Task: estimate the DFT (PBEsol) result for the (11-20) surface of TlInS2-II (R-3m) (5.8 Å film).
Answer: surface energy 0.48 J m⁻²

Task: estimate the optB88-vdW result for an AlInO3(10-10) slab (#194) (d_slab = 8.5 Å) (remark: doubtful: it includes the strain energy of another functional's geometry).
Answer: surface energy 1.17 J m⁻²

Task: estimate the MACE-MPA-0 (machine-learned potential) result for a L21 CrFe2Al(110) slab (d_slab = 5.9 Å).
Answer: surface energy 2.11 J m⁻²

Task: estimate the DFT (r2SCAN) result for the (100) surface of InGa2As3 (I-4m2) (8.3 Å film).
Answer: surface energy 0.64 J m⁻²

Q: What does PET-MAD-S 1.6+D3(BJ) (machine-learned potential) give for a GaAlO3(0001) slab (#148) (d_slab = 8.8 Å)?
A: The surface energy is 1.47 J m⁻².

Q: What does MACE-MPA-0 (machine-learned potential) give for a GaSb(110) slab (d_slab = 6.5 Å)?
A: The surface energy is 0.42 J m⁻².

Measurements on ZrO2 (tetragonal, P42/nmc) find a mean surface energy of 0.9 J/m² (nanostructure, surface enthalpy, nanocrystalline samples, area from XRD crystallite size, oxide melt solution calorimetry).
Q: What does DFT (PBE) give for a t-ZrO2(100) slab (d_slab = 9.0 Å) (remark: doubtful: it includes the strain energy of another functional's geometry)?
A: The surface energy is 1.29 J m⁻².

Q: What does DFT (PBEsol) give for a half-Heusler ScPdSb(110) slab (d_slab = 11.1 Å)?
A: The surface energy is 1.41 J m⁻².

Task: estimate the MACE-MPA-0 (machine-learned potential) result for the (11-20) surface of InBP2 (R3m) (5.5 Å film).
Answer: surface energy 0.11 J m⁻²

Q: What does DFT (PBEsol) give for the (10-10) surface of ZrN (P63/mmc) (8.2 Å film)?
A: The surface energy is 1.75 J m⁻².

Q: What does LAK give for an AlBAs2(11-20) slab (#160) (d_slab = 9.1 Å) (remark: doubtful: it includes the strain energy of another functional's geometry)?
A: The surface energy is 0.64 J m⁻².

Task: estimate the PET-MAD-S 1.6 (machine-learned potential) result for the (10-10) surface of Ga3PAs2 (P63mc) (3.4 Å film).
Answer: surface energy 0.51 J m⁻²